Calculated properties

HfO2 (space group Pca21), complex formed by substitutional Ti on the Hf site and an interstitial H atom, charge +2, spin 1/2, about C1 symmetry, nucleus: Ti with 7 O at 1.89 to 2.43 Å and 1 H at 2.33 Å, part of the defect, 2.07 Å from the atom with the most spin | HSE06 (remark: transition-metal guests' couplings missed their lab check; much of the isotropic part may be the PAW potential's error; the electron may be partly the host's own; the orbital term is left out, and may be large) | smallest-magnitude principal value of the ⁴⁷Ti hyperfine tensor 4.21 MHz | intermediate-magnitude principal value of the ⁴⁷Ti hyperfine tensor 4.69 MHz | principal titanium-47 hyperfine parameter of greatest magnitude 5.18 MHz | core contribution to A_iso(⁴⁷Ti) -2.41 MHz
MgO, complex formed by substitutional Sc on the Mg site and substitutional Ti on the Mg site, charge +1, spin 1, about C2v symmetry, nucleus: Ti with 6 O at 2.13 to 2.16 Å, part of the defect and with the most spin | HSE06 (remark: transition-metal guests' couplings missed their lab check; much of the isotropic part may be the PAW potential's error; the orbital term is left out, and may be large) | smallest-magnitude principal value of the ⁴⁷Ti hyperfine tensor 24.1 MHz | intermediate-magnitude principal value of the ⁴⁷Ti hyperfine tensor 41.0 MHz | principal titanium-47 hyperfine parameter of greatest magnitude 42.4 MHz | core contribution to A_iso(⁴⁷Ti) 47.1 MHz